crystal & symmetry & functional & remark & result \\
\hline
Ni$_6$PdAl & P4/mmm & r²SCAN & - & plasma frequency 5.27 eV; rms band velocity at the Fermi level 3.57 ×10⁵ m/s; ρ·λ 8.43 ×10⁻¹⁶ Ω m²; minimum plasma energy ħω_p 5.05 eV; plasma frequency along the direction where it is highest 5.38 eV; resistivity scaling figure of merit ρλ for the best axis 7.66 ×10⁻¹⁶ Ω m² \\
C14H4N4F6 & P-1 & r²SCAN+rVV10 & - & elastic tensor component C$_{11}$ 17.6 GPa; elastic tensor component C$_{12}$ 6.1 GPa; elastic tensor component C$_{13}$ 13.5 GPa; elastic tensor component C$_{22}$ 43.3 GPa; elastic tensor component C$_{23}$ 5.2 GPa; elastic tensor component C$_{33}$ 19.2 GPa \\
Th$_6$C$_3$N$_2$H & C2/m & r²SCAN & - & heat of formation -0.89 eV atom⁻¹ \\
Y$_8$PtSe$_4$S$_3$ & R$\bar{3}$m & r²SCAN & - & minimum yttrium–platinum bond distance d$_{min}$ 2.75 Å; minimum yttrium–sulfur bond distance d$_{min}$ 2.78 Å; minimum yttrium–selenium bond distance d$_{min}$ 2.91 Å \\
C$_{10}$H$_{22}$ & P$\bar{1}$ & r²SCAN+rVV10 & - & minimum carbon–hydrogen bond distance d$_{min}$ 1.09 Å \\
Fr$_2$VCl$_6$ & I4/mmm & r²SCAN+U+rVV10 & - & magnitude of m$_s$(V) with SOC 0.98 μB; net spin magnetic moment including spin–orbit interaction 1.00 μB per formula unit \\
CaMgAgSn$_2$ & I$\bar{4}$m2 & r²SCAN & - & imaginary dielectric function ε$_2$ (interband only) at 0.5 eV 9.7; imaginary dielectric function ε$_2$ (interband only) at 0.75 eV 6.7; imaginary dielectric function ε$_2$ (interband only) at 1 eV 8.1; imaginary dielectric function ε$_2$ (interband only) at 1.25 eV 11; imaginary dielectric function ε$_2$ (interband only) at 1.5 eV 19; imaginary dielectric function ε$_2$ (interband only) at 2 eV 18 \\
Ta$_4$BSe$_5$ & C2/m & r²SCAN & - & N_5d(E$_F$) of Ta in states/(eV·Ta atom) 0.37; N_2p(E$_F$) of B in states/(eV·B atom) 0.025; N_4p(E$_F$) of Se in states/(eV·Se atom) 0.084 \\
Rb4Cu3Cl10 & I4/mmm & r²SCAN+rVV10 & metallic, and in good metals electrons carry most of the heat & K/G 2.63; P-wave velocity V$_P$ 3.86 km s⁻¹; transverse acoustic velocity 1.94 km s⁻¹; mean sound velocity v$_m$ 2.17 km s⁻¹; θ$_{Debye}$ 224 K; theoretical minimum κ$_L$ 0.52 W/(m K) \\
Zr5C4O & Immm & r²SCAN & - & heat of formation -1.43 eV atom⁻¹ \\
Mg$_5$Rh$_6$Te & Cmmm & r²SCAN & - & intensity reflection coefficient at 450 nm 53 %; intensity reflection coefficient at 550 nm 55 %; intensity reflection coefficient at 633 nm 56 %; intensity reflection coefficient at 650 nm 56 % \\
Ca$_2$Mg$_3$Zn & P6$_3$/mmc & r²SCAN & - & zinc 3d occupation number per atom 10; occupied Zn 3d band center relative to the Fermi level -7.12 eV \\